{"compound": "clean Mo(110) surface", "system": "reaction Ru(EtCp)2 → C14H17Ru* + H* (by C-H scission; Ru(EtCp)2 = bis(ethylcyclopentadienyl)ruthenium) at a full inhibitor layer of bis(dimethylamino)dimethylsilane (bound by SiMe2(NMe2)2 → SiC6H17N2* + ½ H2; 2.0 per nm²), less one molecule per cell,, 1.54 nm² cell, gas at 10 Pa", "method": "transition-state theory on r2SCAN+rVV10", "remark": "not checked against measurements; an unconfirmed saddle; assumes that the H is carried off; the inhibitors move aside, over an unknown barrier; with estimated vibrations", "log10(net TOF / s⁻¹) at 150 °C, without competing reactions": 4.2, "log10(net TOF / s⁻¹) at 250 °C, without competing reactions": 4.1, "log10(net TOF / s⁻¹) at 350 °C, without competing reactions": 4.1}
{"compound": "bare Ru(0001)", "system": "reaction RuCpEt(CO)2 → Ru(C5H5)Et(CO)* + CO* (RuCpEt(CO)2 = dicarbonyl(cyclopentadienyl)(ethyl)ruthenium) at a full inhibitor layer of acetic acid (bound by AcOH → C2H3O2* + ½ H2; 7.6 per nm²), less one molecule per cell,, 1.57 nm² cell, gas at 10 Pa", "method": "transition-state theory on optB88-vdW//r2SCAN+rVV10", "remark": "not checked against measurements; a structure isn't fully relaxed; from a constrained structure, not a true saddle; the final products' energy is unknown; with estimated vibrations", "log10(net TOF / s⁻¹) at 150 °C, without competing reactions": -25.8, "log10(net TOF / s⁻¹) at 250 °C, without competing reactions": -21.4, "log10(net TOF / s⁻¹) at 350 °C, without competing reactions": -18.4}
{"compound": "a-SiO₂ with a surface OH coverage of 4.1 per nm²", "system": "reaction O-H* + Hf(NMe2)4 → O-Hf(NMe2)3* + HNMe2 (Hf(NMe2)4 = tetrakis(dimethylamido)hafnium) at a full inhibitor layer of CF3COOH (bound by CF3COOH + OH* → C2O2F3* + H2O; 3.4 per nm²), 1.45 nm² cell, gas at 10 Pa", "method": "transition-state theory on ωB97M-V//r2SCAN+rVV10", "remark": "not checked against measurements; from a constrained structure, not a true saddle; one patch of a glass that a learned potential made; the slab has a lower form; with estimated vibrations", "log10(net TOF / s⁻¹) at 150 °C, without competing reactions": -5.5, "log10(net TOF / s⁻¹) at 250 °C, without competing reactions": -5.5, "log10(net TOF / s⁻¹) at 350 °C, without competing reactions": -5.4}
{"compound": "amorphous Si3N4 with 4.3 NH2 and 4.3 NH per nm²", "system": "reaction [C2H3O2]* + WF6 → F* + [C2H3O2]WF5 at a full inhibitor layer of acetic acid (bound by AcOH + NH2* → C2H3O2* + NH3; 4.3 per nm²), less one molecule per cell,, 1.16 nm² cell, gas at 10 Pa", "method": "transition-state theory on optB88-vdW//r2SCAN+rVV10", "remark": "not checked against measurements; a higher saddle may lie on the way; an unconfirmed saddle; its edge-sharing tetrahedra may be unusually reactive; one patch of a glass that a learned potential made; the by-product is still bonded; the slab has a lower form; with estimated vibrations", "log10(net TOF / s⁻¹) at 250 °C, without competing reactions": -8.9, "log10(net TOF / s⁻¹) at 400 °C, without competing reactions": -7.0, "log10(net TOF / s⁻¹) at 550 °C, without competing reactions": -5.7}